Simulation summary

According to r²SCAN, Sc4TiIn3 in I4/mmm, #139 has a formation energy per atom of -0.45 eV per atom.

At the r²SCAN level, LaMnN2 in Pmmn, #59 shows an elastic stiffness C11 of 227 GPa, an elastic stiffness C12 of 111 GPa, an elastic stiffness C13 of 100 GPa, an elastic stiffness C22 of 402 GPa, an elastic stiffness C23 of 89.1 GPa and an elastic stiffness C33 of 276 GPa.

According to r²SCAN+U+rVV10, Rb2NiMnCl6 in R-3m, #166 has a total magnetic moment per atom of 0.30 μ_B/atom.

According to r²SCAN, Sc4In3Si in Pmm2 has a real part of the relative permittivity at 633 nm of 4.8 and an ε_2 at 633 nm of 14.

At the r²SCAN+rVV10 level, C18H10F4N2O5Zn in P-1, #2 shows a principal component of the electric field gradient at the zinc site of -2.03 ×10²¹ V/m², an EFG asymmetry parameter η at the Zn site of 0.81, a Zn quadrupolar coupling constant C_Q (absolute value) of 5.99 MHz and a max. NQR freq. (Zn) of 1.63 MHz.

According to r²SCAN+rVV10, Fr5AgSb2 in R-3m, #166 has a mean atoms-in-molecules (AIM) charge on Fr of 0.65 e, a mean atoms-in-molecules (AIM) charge on Ag of -0.45 e and a mean atoms-in-molecules (AIM) charge on Sb of -1.40 e.

According to r²SCAN, monoclinic RbTaO3 has a hole effective mass along the b axis of 5.2 m₀, a hole effective mass m_h* at 2° from [001] of 17 m₀ and an effective hole mass along a direction tilted 2° from the normal to the b–c plane of 30 m₀.

At the r²SCAN level, K2RuONCl5 in Pnma, #62 shows a shear modulus G of 6.5 GPa, a tensile modulus of 17.1 GPa, a Poisson ratio of 0.32, a D_calc of 2.68 g cm⁻³, a bulk modulus of 14.9 GPa and a universal elastic anisotropy index of 0.54.

According to r²SCAN, Co5Ir2 in C2/m, #12 has a modulus of the Co atomic spin moment with SO coupling of 2.06 Bohr magnetons, a modulus of the Ir atomic spin moment with SO coupling of 0.80 Bohr magnetons and a net spin moment with SOC of 11.43 μB per formula unit.

According to r²SCAN with spin–orbit coupling, BeH2Br2 in C2/c, #15 has an energy separation of the spin-split valence bands of 0.00 meV, a coefficient α of the SOC-induced valence-band spin splitting of 0.00 eV Å, a spin-splitting energy ΔE (CB) of 0.00 meV and a spin-splitting coefficient α_CB of 0.00 eV Å.

According to r²SCAN+rVV10, SrCaMnTe3 in Cmcm has a hole effective mass along the b axis of 1.7 m₀, an effective hole mass along the crystallographic c axis of 1.9 m₀ and an a-axis hole effective mass of 5.9 m₀.

According to r²SCAN, Ni3Te2 in Ibam has a D(E_F) of 0.67 per eV per atom.